DFT results

formula  space group  system  method  result
Pt$_{2}$Ag$_{2}$AlAs  No. 99  -  PET-OMAD-S (machine-learned potential)  lowest Γ-point phonon frequency excluding acoustic modes (imaginary reported as negative) 45.58 1/cm
ordered Zn$_{2}$Sn$_{0.5}$Si$_{0.5}$O$_{4}$  No. 82  -1% biaxial strain parallel to (110)  PBEsol  lowest Γ-point phonon frequency excluding acoustic modes (imaginary reported as negative) 75.47 1/cm
HfZrGeO$_{6}$  No. 156  -  CHGNet 0.3.0 (machine-learned potential)  lowest Γ-point phonon frequency excluding acoustic modes (imaginary reported as negative) 33.69 1/cm
KCdI3  Pm-3m  -  PBEsol  lowest Γ-point phonon frequency excluding acoustic modes (imaginary reported as negative) -37.07 1/cm
2H-molybdenum ditelluride  -  (0001) plane strained biaxially by +2%, remaining dimensions unchanged  LDA  lowest Γ-point phonon frequency excluding acoustic modes (imaginary reported as negative) 23.46 1/cm
ZrSiC2  P63mc  -  SevenNet-l3i5+D3(BJ) (machine-learned potential)  lowest Γ-point phonon frequency excluding acoustic modes (imaginary reported as negative) 44.96 1/cm
ordered In$_{0.25}$Ga$_{0.25}$Al$_{0.5}$N  No. 115  -  LDA  lowest Γ-point phonon frequency excluding acoustic modes (imaginary reported as negative) 119.7 1/cm
ordered Cs$_{0.5}$Rb$_{0.5}$W$_{2}$S$_{6}$  No. 216  -  PET-OMAD-S (machine-learned potential)  lowest Γ-point phonon frequency excluding acoustic modes (imaginary reported as negative) -157.8 1/cm
ordered In$_{0.5}$Al$_{0.5}$Sb  No. 160  sheared by +2.25% between the [1-100] and [0001] axes  r2SCAN  lowest Γ-point phonon frequency excluding acoustic modes (imaginary reported as negative) 42.29 1/cm
ordered Zn$_{0.5}$Hg$_{0.5}$I$_{2}$  No. 115  +2.4% biaxial strain parallel to (001)  PET-OMat-S+D3(BJ) (machine-learned potential)  lowest Γ-point phonon frequency excluding acoustic modes (imaginary reported as negative) 16.64 1/cm
ordered W$_{0.5}$Mo$_{0.5}$SSe  No. 6  -  PBE+D3(BJ)  lowest Γ-point phonon frequency excluding acoustic modes (imaginary reported as negative) 122.7 1/cm
rock-salt TiC  Fm-3m  +1.5% biaxial strain in the (001) plane  PET-OMat-S (machine-learned potential)  lowest Γ-point phonon frequency excluding acoustic modes (imaginary reported as negative) 423.7 1/cm
Al3PAs2  Imm2  -1% uniaxial strain along [010]  PBEsol  lowest Γ-point phonon frequency excluding acoustic modes (imaginary reported as negative) 91.26 1/cm; orientationally averaged electronic relative permittivity ε$_{r}$,∞ 9.082; zero-frequency electronic refractive index (directional average) 3.014
CuO  P42/mmc  +1.5% biaxial strain in the (001) plane  PET-OMAD-S (machine-learned potential)  lowest Γ-point phonon frequency excluding acoustic modes (imaginary reported as negative) 163.7 1/cm
aluminum nitride  No. 194  -0.75% [11-20] uniaxial strain  MEAM (force field)  lowest Γ-point phonon frequency excluding acoustic modes (imaginary reported as negative) 160.4 1/cm
WZ indium arsenide  -  -  GFN1-xTB (tight binding)  lowest Γ-point phonon frequency excluding acoustic modes (imaginary reported as negative) 15.01 1/cm
CaCdZnS3  P3m1  +1% biaxial strain in the (0001) plane  PBE  lowest Γ-point phonon frequency excluding acoustic modes (imaginary reported as negative) 35.52 1/cm; orientationally averaged electronic relative permittivity ε$_{r}$,∞ 5.253; zero-frequency electronic refractive index (directional average) 2.292
Pb$_{3}$SnZr$_{2}$O$_{9}$  No. 65  -  MACE-MPA-0 (machine-learned potential)  lowest Γ-point phonon frequency excluding acoustic modes (imaginary reported as negative) -129.9 1/cm
ordered In$_{0.5}$Ga$_{0.5}$Se  No. 160  -  vdW-DF-cx  lowest Γ-point phonon frequency excluding acoustic modes (imaginary reported as negative) 46.49 1/cm
ScZn$_{2}$  No. 139  -  PET-OMAD-S (machine-learned potential)  lowest Γ-point phonon frequency excluding acoustic modes (imaginary reported as negative) 155.1 1/cm
ordered Ga$_{0.5}$Al$_{0.5}$Sb  No. 156  (11-20) plane strained biaxially by -4.5%, remaining dimensions unchanged  LDA  lowest Γ-point phonon frequency excluding acoustic modes (imaginary reported as negative) 24.93 1/cm
B2 ruthenium monosilicide  -  -3% [110] uniaxial strain  r2SCAN  lowest Γ-point phonon frequency excluding acoustic modes (imaginary reported as negative) 186.4 1/cm
fluorite magnesium fluoride  No. 225  -  PET-MAD-S 1.6 (machine-learned potential)  lowest Γ-point phonon frequency excluding acoustic modes (imaginary reported as negative) 272.1 1/cm
ordered AlP$_{0.5}$As$_{0.5}$  No. 115  -  GFN1-xTB (tight binding)  lowest Γ-point phonon frequency excluding acoustic modes (imaginary reported as negative) 85.89 1/cm